## o-HfO2 [Pca2_1], Sc–H defect pair (Sc_{Hf}–H_{i}), charge -1, spin 1/2, about C1 symmetry, nucleus: O with 4 Hf at 2.11 to 2.27 Å, 2.7 Å from the atom with the most spin
r2SCAN on HSE06 geometries results
remark: this charge is never the stable one; the electron may be partly the host's own; the sign means little, as η is near 1
¹⁷O nuclear quadrupole coupling e²Qq/h: -1.15 MHz

## alpha-Al2O3 [R-3c], C–Zr defect pair (C_{O}–Zr_{Al}), charge 0, spin 1/2, about C1 symmetry, nucleus: O with 3 Al at 1.84 to 1.98 Å and 1 Zr at 2.08 Å, 4.05 Å from the atom with the most spin
DFT-HSE06 results
¹⁷O A_iso: -17.3 MHz
anisotropic part b of the ¹⁷O hyperfine interaction (A∥ = a_iso + 2b): -4.88 MHz
¹⁷O nuclear quadrupole coupling e²Qq/h: 2.35 MHz
quadrupolar asymmetry parameter η_Q: 0.77
atomic spin population (Voronoi partitioning): 0.026 electrons
atomic s spin population ρ_s (PAW sphere): 0.002 electrons

## amorphous mixed oxide of indium, gallium and zinc in the atomic proportions 4:1:1, O atom (bonded to 3 In and 1 Zn at 2.08 to 2.27 Å), defect-free, quenched sample 5
LAK on r2SCAN geometries results
remark: such values missed their lab check; a learned potential made the glass
electric quadrupole coupling constant C_Q of the O-17 nucleus: -2.14 MHz

## splitting of surface-bound HCOOH into surface-bound CHOH and O on the rhodium (111) surface already carrying 1.9 cyclopentadienyl ligands per square nanometer, 1.57 nm² cell
rev-vdW-DF2 results
remark: not checked against measurements; an adsorbed state may be short-lived
surface reaction energy ΔE, each adsorbate in its own cell: 0.12 eV

## TiI4 on the CH3CH(CH2)CH3-modified Al3Ti(110) slab (aluminum termination, initial CH3CH(CH2)CH3 surface density 3.6 per nm²), 1.4 nm² cell
rev-vdW-DF2 results
remark: this method missed its lab check on clean surfaces; it may split as it lands
ΔE_ads (negative for stable adsorption): -0.80 eV

## amorphous In-Zn-O with In:Zn = 1:3, O atom (bonded to 1 In and 3 Zn at 1.90 to 2.16 Å), defect-free, quenched sample 7
LAK on r2SCAN geometries results
remark: such values missed their lab check; a learned potential made the glass
electric quadrupole coupling constant C_Q of the O-17 nucleus: 3.32 MHz

## Ru(C5H4C2H5)2 adsorbed on a bare Ru(0001) slab, coverage 0.99 per nm², reacted: its Ru on 3 Ru, 4 of its C on 1 Ru, 1 of its H on 1 Ru, rearranged, and in the adsorbate 4 Ru-C and 1 C-H bonds opened and 1 Ru-H bond formed
r2SCAN+rVV10 results
remark: this method missed its lab check; other products may be lower
reactive adsorption energy relative to the gas-phase molecule (negative = exothermic): -3.90 eV

## orthorhombic TiSi2 [Fddd], unsupported 2.98-nm-thick nanosheet with (001) faces, made, with a the shortest axis and c the longest, 14 atomic layers, with 5.1 H atoms/nm² adsorbed in an ordered layer on the top face
RPBE on rescaled r2SCAN geometries results
remark: not checked against measurements
adsorption energy per H atom relative to ½ H2 (negative = bound, no ZPE): -0.02 eV

## gas-phase ion-pair formation e⁻ + Hf(CF3)(NMe2)3 → Hf(NMe2)3⁺ + CF3⁻ + e⁻
r2SCAN-D4//ωB97X-D3(BJ) results
remark: not checked against measurements
E_th (thermochemical, 0 K): 7.27 eV

## ZrHfO4 [Pc], La–vacancy defect pair (La_{Zr}–v_{O}), on the O site with 1 Hf + 2 Zr neighbours at a mean 2.11 Å, net spin 1 μB at charge 0 and 0 μB at charge -1
DD-r2SCAN results
acceptor level (0/−1) above E_v: 5.00 eV
acceptor level (0/−1) below E_c: 1.33 eV

## rock-salt MgO, Na–H defect pair (Na_{Mg}–H_{i}), charge 0, atom: Mg with 6 O at 1.98 to 2.29 Å and 1 H at 2.00 Å, 2.0 Å from the defect
PBEsol ΔSCF on r2SCAN geometries results
remark: such values missed their lab check, which had only other elements; the frozen core may make Mg's shifts 10 to 20% too large
Mg 2p BE shift vs. pristine crystal: 0.27 eV

## Br:CdSe in the wurtzite (P6₃mc) structure at [Br] = 4.9×10²⁰ cm⁻³, i.e. 2.78% of the Se sites, periodic array of neutral dopants, at the undoped r2SCAN+rVV10 lattice, no spin-orbit coupling
TASK on r2SCAN geometries results
remark: not checked against measurements
ε_F − ε_c for the undoped host with a jellium background at matched electron concentration: 0.964 eV

## cubic AlRu [Pm-3m], Os diffusion by exchange with a vacancy, on Al's site, paired with a vacancy of Al
PBEsol on r2SCAN geometries results
remark: the same calculation in r2SCAN missed its lab check; an upper bound; a lower path may be missing; the vacancy wasn't relaxed in its final electronic state
activation energy for diffusion with a frozen-in vacancy concentration: 3.80 eV

## La/Cl co-substituted tetragonal ZrO2 of space group P42/nmc, with La on 3.12% of cation sites and Cl on 1.56% of anion sites, stress-free, one quasi-random Zr31LaO63Cl cell
DFT-PBEsol results
remark: the same calculation in r2SCAN+rVV10 missed its lab check
energy referenced to the polar Pca21 structure: 36.7 meV per formula unit

## a-SiO2 with 4.1 surface OH sites per nm², band of the Si-O stretch of O bonded to Hf and Si (mixed with the C-C stretch of CH3 bonded to C; the higher in wavenumber of 2 such; 2 modes per cell) at the reacting site after the step O-H* + (O)2Hf(NEtMe)2* → (O)3Hf(NEtMe)* + HNEtMe (earlier: Hf(NEtMe)4 binds at O-H and loses NEtMe as HNEtMe, then the grafted group loses NEtMe as HNEtMe to another O-H), 1.5 nm² cell
r2SCAN+rVV10 results
remark: one small patch, and a learned potential made the glass; the product may have lower forms
average length of the stretching bonds: 1.598 Å
Cartesian spring constant between the bonded atoms along the internuclear axis: 29.4 eV/Å²
proportion of the band due to the named motion: 33 %

## O vacancy in amorphous In–Sn–O with a cation ratio In:Sn of 9:1, mean over 8 sites with 4 In around the O site
DFT-HSE06 results
remark: a learned potential made the glass; not checked against measurements
minimum single-hop barrier for vacancy migration, q = +2: 0.45 eV

## Si-terminated ZrSi2(021) with subsurface interstitial H, axes c < a < b, 1.6 H atoms/nm², most stable site up to 2.58 Å deep
rev-vdW-DF2 results
remark: this method missed its lab check on pure metals
dissociative absorption energy of gaseous H2 per H atom (negative for exothermic uptake): 0.34 eV
energy relative to the adsorbed state H*: 0.82 eV

## 4H-SiC [P63mc], Cl on C's site next to vanadium (V, which isn't a vacancy) on Si's site, 4H polytype, charge +2, spin 1, on the quasi-cubic site of C and the quasi-cubic site of Si, about C3v symmetry, nucleus: C with 4 Si at 1.93 to 1.96 Å and 1 V at 2.41 Å, 2.41 Å from the atom with the most spin
DD-PBE0 on HSE06 geometries results
A_iso(¹³C): -3.47 MHz
dipolar ¹³C hyperfine coupling constant T (A∥ = a_iso + 2T): 0.07 MHz
atomic spin population (Voronoi partitioning): 0.022 electrons

## gas-phase dissociative ionization e⁻ + Hdmamp → CH3C(CH2)(CH3)OH⁺ (rearranged) + NMe2 + 2 e⁻, parent molecule: 1-dimethylamino-2-methyl-2-propanol
CCSD(T)//ωB97X-D3(BJ) results
E_th (thermochemical, 0 K): 9.35 eV

## monoclinic ZnGaInO4 [P2/m], W–vacancy defect pair (W_{In}–v_{Zn}), Ga and Zn ordered in rows, charge 0, spin 1/2, on the In site with 6 O at a mean 2.19 Å, about C1 symmetry, nucleus: In with 6 O at 2.15 to 2.23 Å, 3.34 Å from the atom with the most spin
DD-PBE0 on HSE06 geometries results
remark: sensitive to the k-mesh
C_Q(¹¹⁵In): 210 MHz
atomic spin population (Voronoi partitioning): 0.016 electrons

## SiH(NMe2)3 adsorbed on bare TiN(111), ending in Ti, coverage 1.08 per nm², reacted: split into SiC6H18N3 (on Ti) and H (on Ti), 1 Si-H bond opened
rev-vdW-DF2 results
remark: the same calculation in r2SCAN+rVV10 missed its lab check; other products may be lower
reactive adsorption energy relative to the gas-phase molecule (negative = exothermic): -3.75 eV

## step Mo(C6H6)2* → Mo(cyclo[CCHCHCHCHCH])(C6H6)* + H* on Mo(321) at a C6H6 precoverage of 1.2 × 10¹⁴ cm⁻², 1.67 nm² cell
harmonic transition-state theory on rev-vdW-DF2 results
remark: this method missed its lab check on clean surfaces' barriers; an adsorbate's ring lies on the surface, and has nearly left its metal; DFT didn't follow the whole path; may be too fast, as any rise to the separated fragments isn't counted
log10(k_f/s⁻¹) at 200 °C: 10.3
log10(k_f/s⁻¹) at 300 °C: 10.7
log10(k_f/s⁻¹) at 400 °C: 11.0

## Ti-N scission by HCl at an oxidized Ti nitride surface (aqueous, cluster model Ti(OH)3-NHTi(OH)3), 3 further explicit waters, etchant at 1 mol/L, its parts already together, a path on which the metal first binds the new group
B3LYP-D4/C-PCM results
remark: this method missed its lab check; rough, as its top isn't a saddle; the metal has fewer neighbors than in many solids, so may react far more easily than its film; the metal may hold too few waters; ωB97M-V's barriers on metals are below measured ones; forms with a further bridge, which can be much lower, were left out
G(top) − G(bottom) at 25 °C for the two points that set the ωB97M-V barrier: 15.7 kJ/mol

## cubic Y2O3 [Ia-3], O–O defect pair (O_{i}–O_{i}), charge +1, spin 1/2, about C1 symmetry, nucleus: O with 4 Y at 2.22 to 2.35 Å, 2.95 Å from the atom with the most spin
r2SCAN on HSE06 geometries results
remark: in a test radical the isotropic part was over 25% off the all-electron value
¹⁷O A_iso: -3.71 MHz
anisotropic part b of the ¹⁷O hyperfine interaction (A∥ = a_iso + 2b): -4.15 MHz

## hydroxyl-covered β-Ga2O3(010) slab with 5.8 terminal and 5.8 bridging OH per nm² of surface, surface O atom (bonded to Mo of the adsorbate; accepting an H bond from O; 1.6 Å above the adsorbate-free surface's top heavy atom) beside reacted MoF6 (split into F5MoO (with O from the slab, on Ga) and F (on Ga)), coverage 0.73 per nm²
PBEsol ΔSCF on r2SCAN+rVV10 geometries results
remark: its lab check passed, but had no case like this; other products may be lower
O 1s core-level binding energy (CLBE, from the surface's pre-adsorption vacuum level, aligned to one measured peak): 536.62 eV
O 1s BE shift from the substrate signal: 0.84 eV

## inward transport of atomic oxygen at the NbSi2 (10-12) facet terminated by silicon, 1.0 O atoms/nm², from its most stable site on the surface to that up to 2.15 Å deep
BEEF-vdW on rescaled rev-vdW-DF2 geometries results
remark: not checked against measurements; the saddle leads to a state with a displaced host atom
E_a (overall, without ZPE): 2.19 eV

## homogeneous gas reaction in which WO2Cl2 and BBr3 swap ligands to yield WO2BrCl and BBr2Cl
CCSD(T)//ωB97X-D3(BJ) results
remark: not checked against measurements; its basis overbinds saddles with such heavy atoms, so the barrier is probably too low
H(TS) − ΣH(isolated starting reactants) at 298 K for step 2 of 2 on the singlet path: 16.1 kJ/mol

## aqueous [Hf(C6H5O3)(OH)3(H2O)2], pentagonal bipyramidal, singlet, ligand bound by 1 carbonyl O and 1 phenolic O; ligand, in any protonation state: maltolate
ωB97M-V/SMD//B3LYP-D4 with 12 explicit outer waters results
combined IAO charge of all outer-sphere H2O molecules: -0.26 e

## 4-atom Pd cluster on β-Si3N4(10-10) with 4.5 NH2 and 4.5 NH per nm², lowest form found, unreacted with the surface
r2SCAN+rVV10 results
remark: this method missed its lab check; this method wrongly makes the bulk metal magnetic
energy per atom relative to the bulk metal: 1.75 eV

## the aqueous oxidation of the Si-Ge bond of Si(GeH3)(OH)2-GeH3 (a cluster model of SiGe) by H2O2, 4 further explicit waters, etchant at 1 mol/L, multistep oxidation
ωB97M-V/SMD//B3LYP-D4 results
remark: this method missed its lab check; ωB97M-V's barriers for Ge and SiGe are far above those from measured etch rates
overall free-energy barrier ΔG‡ (25 °C, largest climb from the reactants or any earlier minimum): 84.4 kJ/mol
log10 of the Eyring rate constant per bond (s⁻¹) at 25 °C and 1 M etchant: -2.0
log10 of the bimolecular Eyring rate constant per bond (L mol⁻¹ s⁻¹, 25 °C, dilute limit): -2.0

## transition state in the aqueous cleavage of the Ge-O bond of Ge(SiH3)3-OH (a cluster model of SiGe) by H2O2 (keeping its O-O bond), 3 further explicit waters, etchant at 1 mol/L, direct path with no adduct; at this point: Ge-O forms, Ge-O breaks and 4 H transfers
B3LYP-D4/C-PCM results
r(Ge–O_leaving): 2.005 Å
magnitude of the imaginary wavenumber: 311 cm⁻¹
length of the forming Ge–O bond: 2.227 Å
angle of the bond being formed to the leaving-group bond: 167 deg

## interstitial W in amorphous HfAl2O5, charge +5, Fermi level at mid-gap, mean over cells' lowest sites
PBEsol on r2SCAN geometries results
remark: not checked against measurements; a learned potential made the glass
incorporation energy with respect to bulk W: 3.05 eV
E_sol vs. isolated W atom: -6.10 eV